Computed values

RPA@PBEsol gives Co4N3 in I4/mmm (remark: doubtful: it includes the strain energy of another functional's geometry) an energy of formation of 0.4 eV/atom.

r²SCAN predicts that Sr3Ga2As4 in C2/m has an energy of formation of -1.0 eV/atom.

BLYP gives Ca2YSbO6 in Fm-3m (remark: doubtful: it includes the strain energy of another functional's geometry) an energy of formation of -2.6 eV/atom.

PBEsol predicts that NbWS3Se in P3m1 (remark: doubtful: it includes the strain energy of another functional's geometry) has an energy of formation of -0.9 eV/atom.

r²SCAN gives Zr2BN in Cmcm an energy of formation of -1.4 eV/atom.

rMS-RPBEl predicts that Nb6IrCo in I4/mmm (remark: doubtful: it includes the strain energy of another functional's geometry) has an energy of formation of -0.1 eV/atom.

HSE06 gives BaSBr in Immm an energy of formation of -2.0 eV/atom.

PBEsol gives ScZrCoZn in P4mm an energy of formation of -0.3 eV/atom.

rSCAN predicts that Ti2ZnGa in P4/mmm has an energy of formation of -0.4 eV/atom.

PBEsol gives WAu4 in I4/m an energy of formation of 0.4 eV/atom.

PBEsol gives Cs2AuBi in Cmcm an energy of formation of -0.4 eV/atom.

HSE06 predicts that RhIn2 in Fm-3m has an energy of formation of -0.5 eV/atom.

PBEsol predicts that LaNiSn in P63/mmc has an energy of formation of -0.6 eV/atom.

PBEsol predicts that Sr2SiH8 in C2/m has an energy of formation of -0.3 eV/atom.

r²SCAN predicts that Hf2V2C3 in C2/m has an energy of formation of -0.9 eV/atom.

r²SCAN gives InC4O2F2 in P-1 (remark: doubtful: it includes the strain energy of another functional's geometry) an energy of formation of -0.9 eV/atom.

LDA predicts that WMn2Ge in P4/mmm has an energy of formation of -0.1 eV/atom.

MACE-MPA-0 (machine-learned potential) gives Pb4Hg2SeTe5 in Cm an energy of formation of -0.3 eV/atom.

r2SCAN+D3(BJ) predicts that TaMoS2Te2 in R3m has an energy of formation of -0.7 eV/atom.

PBEsol predicts that CsCrSO6 in P312 has an energy of formation of -1.5 eV/atom.

SevenNet-0 (machine-learned potential) predicts that SrNi2Ga2 in I4/mmm has an energy of formation of -0.4 eV/atom.

LAK gives MgHg2Zn2Te5 in C222 (remark: doubtful: it includes the strain energy of another functional's geometry) an energy of formation of -0.4 eV/atom.

BEEF-vdW predicts that RuWO4 in Cmmm has an energy of formation of -1.5 eV/atom.

HSE06 gives RbBiS2 in R-3m (remark: doubtful: it includes the strain energy of another functional's geometry) an energy of formation of -0.8 eV/atom.

PBEsol+D3(BJ) predicts that Ga7AlTeSe7 in P3m1 (remark: doubtful: it includes the strain energy of another functional's geometry) has an energy of formation of -0.5 eV/atom.

LDA gives Sn3PtS3Se5 in P3m1 (remark: doubtful: it includes the strain energy of another functional's geometry) an energy of formation of -0.4 eV/atom.

r2SCAN+rVV10 gives C4H24Cl2N8NiO8Se4 in P-1 (remark: doubtful: it includes the strain energy of another functional's geometry) an energy of formation of -0.3 eV/atom.

r²SCAN predicts that Ag4InSn2Sb in Pmm2 (remark: doubtful: it relaxed to a cell whose proportions differ from the given one's by over 8%) has an energy of formation of 0.1 eV/atom.

r²SCAN gives LaCoGa2 in Cmcm an energy of formation of -0.5 eV/atom.

SevenNet-0 (machine-learned potential) gives Cd3Hg4Se2Te5 in R3m an energy of formation of -0.3 eV/atom.

PET-OMat-S (machine-learned potential) gives HfCrN in P4/nmm an energy of formation of -1.1 eV/atom.

AM05 predicts that Na4Cu2I5Cl in C2/m (remark: doubtful: it includes the strain energy of another functional's geometry) has an energy of formation of -1.0 eV/atom.